DFT results

Compound & Symmetry & measured & Theory & Result \\
\hline
hexagonal Rb$_3$K$_3$Se$_4$Cl$_2$ & P-62m & - & HSEsol & calculated direct gap E$_g$^dir 1.92 eV; density 2.96 g/cm³ \\
EuCd2 & Imma & - & r2SCAN & density 7.62 g/cm³; energy relative to the most stable decomposition products -44 meV atom⁻¹; cohesive energy (E$_{coh}$) 1.82 eV per atom; electronic density of states at the Fermi level N(E$_F$) 0.73 per eV per atom \\
tetragonal Tl$_2$MnSnTe$_4$ & I-42m & - & r2SCAN+rVV10 & net magnetic moment μ 0.0 μB per atom \\
hexagonal GdZrAu$_2$Ga$_2$ & P-6m2 & - & r2SCAN & bulk modulus B$_0$ 110 GPa \\
antipolar orthorhombic zirconium oxide & - & ZrO2 (α, monoclinic, P21/c): formation enthalpy -263.04 kcal/mol (single crystal, 298.15 K) & HSE06 & formation energy from the elements -3.6 eV per atom \\
FeO & C2/c & FeO (wüstite, NaCl type, Fm-3m): density 5.7 g/cm³ (iron-deficient Fe1-xO) & r2SCAN+U & density 5.78 g/cm³; energy relative to the most stable decomposition products 28 meV atom⁻¹ \\
orthorhombic La$_2$Ni$_2$O$_5$ & Pbam & - & r2SCAN+U & density 6.93 g/cm³; energy relative to the most stable decomposition products 71 meV atom⁻¹ \\
rhombohedral SrCO$_3$ (strontium carbonate) & R32 & - & PBE & net magnetic moment μ 0.0 μB per atom \\
rhombohedral CaCrF$_6$ & R-3 & - & r2SCAN+U & bulk modulus B$_0$ 13 GPa \\
monoclinic Fe$_5$F$_{12}$ & C2/m & - & PBE & formation energy from the elements -2.0 eV per atom \\
monoclinic Na$_4$CoO$_3$ & Cc & - & r2SCAN & density 2.66 g/cm³; energy relative to the most stable decomposition products 87 meV atom⁻¹; cohesive energy (E$_{coh}$) 3.49 eV per atom \\
tetragonal CsSnI$_2$Cl & P4/mmm & - & r2SCAN & formation energy from the elements -1.2 eV per atom \\
tetragonal RbAgPd$_2$O$_4$ & I4/mmm & - & r2SCAN & bulk modulus B$_0$ 110 GPa \\
orthorhombic ScHf$_3$Ni$_2$ & Fmm2 & - & PBE & average volume per atom 18 Å³/atom \\
KAc5Bi4S2 & P-3m1 & - & mBJ & calculated E$_g$^dir − E$_g$ (mBJ) 0.41 eV \\
orthorhombic VMn & Cmmm & - & r2SCAN & net magnetic moment μ 0.0 μB per atom \\